compound  case  method  remark  reaction energy from total electronic energies [eV]  Δ_rG at 200 °C, p_i = 1 bar for every gas [eV]  Δ_rG at 300 °C, p_i = 1 bar for every gas [eV]  Δ_rG at 400 °C, p_i = 1 bar for every gas [eV]
reaction Ru(cymene)(chd)(g) + 5 H2(g) → Ru(s) + 8 C2H4(g)  chd: 1,3-cyclohexadiene, cymene: p-cymene  RPBE//rev-vdW-DF2  this method missed its lab check, putting depositions too far uphill  1.06  -1.20  -1.75  -2.27
reaction Co(acac)3(g) + 1/2 H2(g) + 2 SiH4(g) → CoSi2(s) + 2 CH2CO(g) + 5 C2H4(g) + CO(g) + 3 H2O(g)  acac: acetylacetonate  rev-vdW-DF2  this method missed its lab check, putting depositions too far uphill  4.49  -1.53  -2.77  -3.99
reaction NbBr5(g) + 2 SiHCl3(g) + 9/2 H2(g) → NbSi2(s) + 5 HBr(g) + 6 HCl(g)  -  optB88-vdW//rev-vdW-DF2  this method missed its lab check, putting depositions too far uphill  7.38  4.90  4.41  3.92
the reaction Rh(Me-amd)(CO)2(g) + 5/2 O3(g) → Rh(s) + CH3NC(CH3)NCH2(g) + 2 CO2(g) + 5/2 O2(g) + 1/2 H2O(g)  Me-amd: N,N'-dimethylacetamidinate  rev-vdW-DF2  this method missed its lab check, putting depositions too far uphill  -8.40  -9.95  -10.27  -10.59
reaction Ir(C2H4)2(acac)(g) + 47/2 H2O2(g) → Ir(s) + 9 CO2(g) + 31 H2O(g)  acac: acetylacetonate  r2SCAN+rVV10//rev-vdW-DF2  this method missed its lab check, putting depositions too far uphill  -76.02  -86.54  -88.61  -90.63
reaction 10/3 Al3Ti(s) + TiCl4(g) → 13/3 TiAl2(s) + 2/3 [AlCl3]2(g)  -  r2SCAN+rVV10//rev-vdW-DF2  this method missed its lab check, putting depositions too far uphill  -0.46  -0.17  -0.12  -0.07
reaction Pt(acac)2(g) + SiH3CH3(g) → PtSi(s) + 2 CH3C(O)CHCCH2(g) + HCHO(g) + 2 H2(g) + H2O(g)  acac: acetylacetonate  RPBE//rev-vdW-DF2  this method missed its lab check, putting depositions too far uphill  2.51  -0.98  -1.61  -2.24
the reaction Ti(N(CH3)2)3Cp(g) + Si2Cl6(g) + 4 H2(g) → TiSi2(s) + 3 CH3NCH2(g) + 5/2 C2H4(g) + 6 HCl(g)  -  optB88-vdW//rev-vdW-DF2  this method missed its lab check, putting depositions too far uphill  9.11  4.54  3.64  2.75